Simulation summary

Y$_{4}$Ga$_{2}$O (I4/mmm, tetragonal)
functional: MACE-MPA-0 (machine-learned potential)
bulk modulus B: 71 GPa

InGa$_{4}$As$_{5}$ (I$\bar{4}$m2, tetragonal), (1 0 0)-oriented surface, 4.1 Å slab
functional: r²SCAN
IP: 5.29 eV

Ta2MoS5Se (Cm)
functional: rVV10
density of states N(E) averaged over approximately E$_{F}$ ± 0.2 eV: 0.654 states/eV per atom
G$_{VRH}$: 30.72 GPa
VRH-averaged elastic modulus E: 77.37 GPa
Hill-averaged Poisson ratio: 0.260

WCu$_{4}$Al$_{3}$, (110) surface slab, ≈8 Å thick, Al → Ir substitution at the outermost Al sites
functional: rev-vdW-DF2
density of states N(E) averaged over approximately E$_{F}$ ± 0.2 eV: 0.561 states/eV per atom

Ti4MoC4 (I4/m)
functional: r²SCAN
E$_{f}$: -0.86 eV atom⁻¹

In$_{6}$GaNAs$_{6}$ (P1, triclinic), neutral v$_{\mathrm{As}}$ (site 4 of 6), 42 atoms per supercell
functional: HSE
calculated HOMO-LUMO energy gap ΔE$_{HL}$: 0.000 eV

KAgF$_{3}$ (Pnma, orthorhombic)
functional: HISS
density of states N(E) averaged over approximately E$_{F}$ ± 0.4 eV: 0.217 states/eV per atom

BaRh$_{2}$Ge$_{2}$ (I4/mmm, tetragonal)
functional: GGA-PBEsol
density of states N(E) averaged over approximately E$_{F}$ ± 0.4 eV: 0.360 states/eV per atom

L12 VCo$_{3}$, Nb$_{\mathrm{Co}}$, 8.33% Nb-doped
functional: r²SCAN
density of states N(E) averaged over approximately E$_{F}$ ± 0.4 eV: 0.941 states/eV per atom

Fe2Co5Si (Pbam), neutral Si-on-Fe antisite, 32-atom cell
functional: r²SCAN
mean radial displacement of the defect's first coordination shell (positive outward): -0.014 Å
largest host-atom relaxation distance: 0.074 Å

In$_{7}$AlAs$_{5}$Sb$_{3}$ (Pm, monoclinic), Te$_{\mathrm{As}}$ (site 1 of 5), sublattice concentration 1/10
functional: MACE-MPA-0+D3(BJ) (machine-learned potential)
energy of substitution: 0.17 eV

V3C (Pnma), (100) surface, 8.2 Å film
functional: SevenNet-0 (machine-learned potential)
γ$_{surf}$: 3.65 J m-2

Rb$_{2}$NiH$_{4}$, (100) surface slab, with a thickness of about 9 Å, orientation given in the ordered crystal's own axes
functional: HSE
IP: 4.47 eV

Mg$_{9}$In$_{2}$Sn (P4/mmm, tetragonal)
functional: HISS
density of states N(E) averaged over approximately E$_{F}$ ± 0.4 eV: 0.322 states/eV per atom

ZnSnBi$_{2}$ (I$\bar{4}$2d, tetragonal), (1 1 0)-oriented surface, 4.6 Å slab
functional: DFT-LDA
CBM depth below vacuum: 4.34 eV

RbInPo (Cmcm, orthorhombic), (0 0 1)-oriented surface, 5.5 Å slab
functional: r²SCAN
CBM depth below vacuum: 2.21 eV

Au3TaS4 (P-43m)
functional: GGA-PBEsol
bulk modulus B: 42 GPa

PtAu4Cu5 (P4/mmm)
functional: PET-MAD-S 1.6 (machine-learned potential)
remark: without LO-TO splitting
maximum zone-center phonon frequency (no LO-TO splitting): 203 cm⁻¹

Sr$_{2}$Pt$_{3}$Sn (R$\bar{3}$m, rhombohedral), neutral Pt$_{\mathrm{i}}$, 24-atom cell, chemical potentials of the pure elements
functional: HSE
remark: doubtful: it includes the strain energy of another functional's geometry
E$_{form}$: 3.02 eV

ScTlGeCl6 (P312), (11-20) surface, 13.4 Å film
functional: GGA-PBEsol
IP: 6.62 eV

Ba2Sr2PbGeS8 (Pm)
functional: SCAN+rVV10
remark: doubtful: it includes the strain energy of another functional's geometry
alloy formation enthalpy from the P21/m parent compounds BaSrGeS$_{4}$ and BaSrPbS$_{4}$: 9.128 meV atom⁻¹

Nb$_{11}$W$_{5}$ (Pm$\bar{3}$m, cubic), neutral C$_{\mathrm{i}}$, in the tungsten-rich limit, using a cell of 32 atoms
functional: r2SCAN+SOC
remark: doubtful: it includes the strain energy of another functional's geometry
E$_{form}$: -0.61 eV

TaMoC$_{2}$ (P$\bar{3}$m1, trigonal)
functional: HSE
density of states N(E) averaged over approximately E$_{F}$ ± 0.4 eV: 0.462 states/eV per atom

Be2SnSiAs4 (I-4), Ga substituting for Be (site 2 of 2), 1 in 10
functional: OFR2
calculated widest gap in the density of states around E$_{F}$: 0.815 eV
calculated HOMO-LUMO energy gap ΔE$_{HL}$: 0.000 eV